Task: estimate the DFT-r2SCAN result for SrCu2Si2 (space group I4/mmm) (remark: not checked against measurements).
Answer: Sr s-orbital share of the PDOS at EF 2 %, PDOS_Sr-p(EF)/ΣPDOS(EF) 1 %, Sr d contribution to the projected density of states at the Fermi level 8 %, Cu s-orbital share of the PDOS at EF 2 %, PDOS_Cu-p(EF)/ΣPDOS(EF) 6 % and Cu d contribution to the projected density of states at the Fermi level 17 %

Task: estimate the HSE06-D3(BJ)//r2SCAN+rVV10 result for the reaction Mg* + F* + SiCl4(g) → MgCl* + SiFCl3(g) at a top Mg atom (originally bonded to 5 F) on MgF2(110) (1.58 nm² cell) (remark: not checked against measurements; a state may be metastable).
Answer: reaction energy of the ligand uptake step 0.28 eV

Task: estimate the r2SCAN with HSE06 band edges result for Sb on the In site in ZnInGaO4 (zinc indium gallium oxide) (space group No. 160) (remark: a further charge may be stable).
Answer: most positive thermodynamically stable charge state 2 e and lowest stable net charge 1 e

Task: estimate the r2SCAN-D4//ωB97X-D3(BJ) result for the gas-phase ion-pair formation e⁻ + GeH(NMe2)2 → Ge(NMe2)2⁺ + H⁻ + e⁻ (remark: not checked against measurements).
Answer: thermochemical threshold Eth(0 K) 7.88 eV

Q: What does LC-ωPBE-D3(BJ)/SMD//B3LYP-D4 give for the aqueous cleavage of the Si-O bond of Si(OSiH3)F2-OSiH3 (a cluster model of SiO2) by HF (1 further explicit water, etchant at 1 mol/L, associative path) (remark: this method missed its lab check; in ωB97M-V/SMD it lies below a neighboring minimum, so is no barrier from that side)?
A: The ΔG‡(TS1) vs. separated reactants (Si–F formation + H transfer, 25 °C) is 50.0 kJ/mol.

Q: What does DFT (LDA) give for Ga,Ta co-doped antipolar orthorhombic Pbca ZrO2 with 12.5% Ga and 12.5% Ta on the cation sites (no applied stress, one SQS realization with cell contents Zr24Ga4Ta4O64) (remark: not checked against measurements)?
A: The calculated band-gap energy (counting any defect levels) is 3.5 eV.

Q: What does ωB97M-V//ωB97X-D3(BJ) give for the gas-phase dissociative ionization e⁻ + Ru(acac)(CO)2 → Ru(acac)(CO) + CO⁺ + 2 e⁻ (acac: acetylacetonato) (remark: not checked against measurements)?
A: The thermochemical threshold Eth(0 K) is 16.33 eV.

Q: What does r2SCAN+rVV10 give for the reaction Si-H + H2O → Si-OH + H2 of one molecule with one Si-H bond in amorphous Si:H at 10 at.% H concentration (cell composition H12Si108) (at one 1.5 Å bond picked for a low product, with the attacked Si bonded to 1 H and 3 Si, and the leaving H to 1 Si, with the molecule beside it, before it reacts) (remark: a learned potential made the glass)?
A: The Si–H distance for the scissile bond (attacked to departing atom) is 1.49 Å, the d(Si–O) between the attacked atom and the O from the molecule is 3.88 Å, the distance of the transferred hydrogen atom from the molecule's oxygen atom is 0.97 Å and the r(H···H) between the transferring and leaving atoms is 2.46 Å.

Q: What does DFT-HSE06 give for B on the Se site in 2H-WSe2?
A: The luminescence band width at 300 K for capture of an electron by the defect with charge 0 is 0.18 eV.

Task: estimate the ωB97M(2)//PBE0-D3(BJ) result for the gas-phase reaction Bi(OiPr)3 → Bi(OH)(OiPr)2 + propene (remark: not checked against measurements).
Answer: ΔH‡_298K for a single step 244.5 kJ/mol

Task: estimate the DFT-HSE06 result for interstitial Mg in c-Si (overall spin moment 0 μB when the defect charge is +2, 1 μB when it is +1) (remark: depends on the cell's size; such energies were too low in their lab check).
Answer: vertical optical emission energy, conduction band to defect, charge +2 before capture 0.25 eV, Franck-Condon photoionization energy for electron release from charge +1 0.26 eV, vertical optical emission energy, defect to valence band, charge +1 before capture 0.88 eV and E_abs for hole photoemission to the valence band from q = +2 (vertical) 0.89 eV

Q: What does LAK on r2SCAN geometries give for an In atom (bonded to 5 O at 2.08 to 2.37 Å) in amorphous phase of In-Ga-Zn-O with 5:1:3 cation stoichiometry (sample 4, generated by quenching, no defect introduced) (remark: such values missed their lab check, which had only other elements; a learned potential made the glass)?
A: The indium-115 quadrupolar coupling C_Q is 155 MHz.

Task: estimate the RPBE + defect scattering theory result for antisite Mo on the Si sublattice in Mo5Si3 (molybdenum silicide) (space group No. 140) (Si-8h site) (remark: not checked against measurements).
Answer: Δρ0,avg/c in the dilute limit 59.1 μΩ cm per at.%

Task: estimate the PBE0-D3(BJ)/SMD//B3LYP-D4 with no outer waters result for the aqueous conversion of [Zn(C3H2O4)(H2O)4] (octahedral, singlet, ligand bound by 2 carboxyl O) to [Zn(C3H2O4)(H2O)3] (trigonal bipyramidal, singlet, ligand bound by 2 carboxyl O) (balanced by liquid water; ligand, in any protonation state: malonate) (remark: not checked against measurements).
Answer: ΔG° at 25 °C -1.1 kJ/mol

Q: What does LAK + Boltzmann transport with a constant mean free path give for BaMg4Ge3 (barium magnesium germanide) (space group No. 123) (r²SCAN geometry) (remark: the same calculation in r2SCAN missed its lab check; its Fermi surface is small, so slight doping could change this greatly; the mean Hall coefficient's sign depends on the scattering that is assumed)?
A: The ordinary RH at 295 K (H ∥ a, low-field limit, negative if electron-like) is 377 ×10⁻¹⁰ m³/C, the normal Hall coefficient at 295 K in a weak magnetic field parallel to c (negative for n-type conduction) is -328 ×10⁻¹⁰ m³/C and the 295 K ordinary Hall coeff. (low field, avg. over directions, − for electrons, + for holes) is 142 ×10⁻¹⁰ m³/C.

Q: What does DFT-r2SCAN give for polar orthorhombic ZrO2 with both Sn substitution (3.12% of cation sites) and uncompensated O-site vacancies (3.12% of O sites) (no applied stress, one SQS realization with cell contents Zr31SnO62) (remark: not checked against measurements)?
A: The Hill average of the bulk modulus, KH is 186 GPa and the shear modulus (Voigt–Reuss–Hill average) is 96 GPa.

Task: estimate the harmonic transition-state theory on rev-vdW-DF2 result for the reaction cyclo[CH2CH2CH2CH2CH2]* → cyclo[CH2CH2CH2CH2CH]* + H* on Si-terminated Mo3Si(110) (remark: this method missed its lab check on barriers; the barrier may be too low, as DFT didn't follow the whole path).
Answer: log10(kf/s⁻¹) at 200 °C 1.2, log10(kf/s⁻¹) at 300 °C 3.0, log10(kf/s⁻¹) at 400 °C 4.2, log10 of the backward rate constant in site⁻¹ s⁻¹ at 300 °C and unit coverages 4.7 and reactive sticking coefficient at 300 °C (log10) -9.0

Task: estimate the DFT-PBEsol result for Cu_5 cluster adsorbed on Ir(111) (lowest-lying isomer found, unreacted with the support) (remark: the same calculation in r2SCAN+rVV10 missed its lab check).
Answer: island binding energy per atom with respect to well-separated adatoms (> 0 if bound) 0.28 eV, dissociation energy for loss of one atom as an isolated adatom 0.45 eV, formation energy per atom relative to the bulk metal 0.21 eV, Eb/n relative to isolated gas-phase atoms (positive = bound) 3.86 eV and E_frag (3 + 2 atoms, fragments adsorbed) 0.62 eV

Task: estimate the PBE0-D3(BJ) result for the gas-phase reaction Al(CH3CH(CH2)CH3)2(CH3) → Al(CH3CH(CH2)CH3)(CH3)2 + CH3CHCH2 (remark: the same calculation in ωB97M-V missed its lab check on main-group barriers).
Answer: activation enthalpy ΔH‡ at 298 K, one step 143.2 kJ/mol and activation entropy at 298 K and 1 bar (one step) -17 J/(mol K)

Q: What does transition-state theory on rev-vdW-DF2//r2SCAN+rVV10 give for the reaction Hf(NO3)4 → HfN4O12* (with its ring open) at a full inhibitor layer of bis(dimethylamino)dimethylsilane (bound by SiMe2(NMe2)2 → SiC4H12N* + C2H6N*; 1.3 per nm²) on bare W(110) (1.48 nm² cell, gas at 10 Pa) (remark: not checked against measurements; a product has no bond to the surface, and might desorb; other bonds change too; with estimated vibrations)?
A: The log10 kr (reverse reaction, kr in s⁻¹) at 250 °C is -55.3.

Task: estimate the DFT-PBEsol result for wurtzite AlN with La on 4.17% of the cation sites (stress-free, one quasi-random Al46La2N48 cell, single domain) (remark: the same calculation in r2SCAN+rVV10 missed its lab check).
Answer: d33 piezoelectric coefficient 6.8 pm/V, d31 piezoelectric coefficient -2.8 pm/V, d15 piezoelectric coefficient -4.5 pm/V and d33,f (clamped film, along c) 4.95 pm/V

Task: estimate the harmonic transition-state theory on rev-vdW-DF2 result for Al(C2H5)3(ads) → Al(C2H5)2(ads) + C2H5(ads) on θ-CuAl2(001) (Al termination, acetylacetonate precoverage 2.2 nm⁻²) (1.83 nm² cell, acac: acetylacetonate) (remark: this method missed its lab check on clean surfaces' barriers; the layer has a lower arrangement that the search missed; the surface itself rearranges; the layer rearranges into a higher form than its reference, and a lower one may exist; only an estimate, as no saddle converged; may be too fast, as any rise to the separated fragments isn't counted).
Answer: decadic logarithm of the reactive sticking coefficient at 300 °C in the absence of blocking by the layer -5.5

Q: What does r2SCAN-D4/SMD//B3LYP-D4 with 12 explicit outer waters give for the uptake of one HF molecule by [HfF(OH)3(H2O)3](aq) to produce [HfF2(OH)2(H2O)2](aq) with loss of 2 H2O (remark: not checked against measurements, and ωB97M-V/SMD's mean absolute error on binding constants is 1.8 log units)?
A: The decadic logarithm of Keq at 25 °C is 5.1.

Q: What does a collision-limit estimate on r2SCAN-D4//PBE0-D3(BJ) give for the gas-phase reaction [GaCl2(NEtMe)]2 → 2 GaCl2(NEtMe) (remark: not checked against measurements)?
A: The log10 of the upper limit to the high-pressure-limit rate constant (s⁻¹) at 200 °C is -4.3, the log10 of the upper limit to the high-pressure-limit rate constant (s⁻¹) at 300 °C is 0.1 and the log10 of the upper limit to the high-pressure-limit rate constant (s⁻¹) at 400 °C is 3.3.